Formula  Space group  Case  Method  Result  experiment
MgGeP2  I-42d  -  an independent-particle absorption spectrum (r2SCAN, shifted to HSE06's gap)  theoretical blueshift of the optical absorption onset from the electronic band gap 0.65 eV  -
AuPS4  P-1, No. 2  -  an independent-particle absorption spectrum (r2SCAN, shifted to HSE06's gap)  theoretical blueshift of the optical absorption onset from the electronic band gap 0.50 eV; Δn(589 nm) 1.030; index of refraction n for 589 nm light 2.80  -
In3GaO6  R-3  -  an independent-particle absorption spectrum (r2SCAN+rVV10, shifted to HSE06's gap)  theoretical blueshift of the optical absorption onset from the electronic band gap 0.56 eV; Δn(589 nm) 0.020; index of refraction n for 589 nm light 2.02  -
rock-salt magnesium sulfide  Fm-3m, No. 225  -  an independent-particle absorption spectrum (r2SCAN, shifted to HSE06's gap)  theoretical blueshift of the optical absorption onset from the electronic band gap 1.08 eV; Δn(589 nm) 0.000; index of refraction n for 589 nm light 2.32  refractive index = 2.271 (B1, at 589 nm)
warwickite-type MgGaO(BO3)  -  gap: HSE06, wavelength: 589, thickness: 500  an independent-particle absorption spectrum (r2SCAN, shifted to HSE06's gap)  theoretical blueshift of the optical absorption onset from the electronic band gap 0.15 eV; index of refraction n for 589 nm light 1.75; Δn(589 nm) 0.045  -
GdAgTe2  P-421m, No. 113  gap: HSE06, wavelength: 589, thickness: 500  an independent-particle absorption spectrum (r2SCAN, shifted to HSE06's gap)  theoretical blueshift of the optical absorption onset from the electronic band gap 0.34 eV; index of refraction n for 589 nm light 3.83; Δn(589 nm) 0.117  -
Ga7AlO12  P-1  -  an independent-particle absorption spectrum (r2SCAN, shifted to HSE06's gap)  theoretical blueshift of the optical absorption onset from the electronic band gap 0.12 eV; Δn(589 nm) 0.020; index of refraction n for 589 nm light 1.87  -
KAlMo2O8  P-3m1  -  an independent-particle absorption spectrum (r2SCAN, shifted to HSE06's gap)  theoretical blueshift of the optical absorption onset from the electronic band gap 0.11 eV; Δn(589 nm) 0.037; index of refraction n for 589 nm light 1.85  -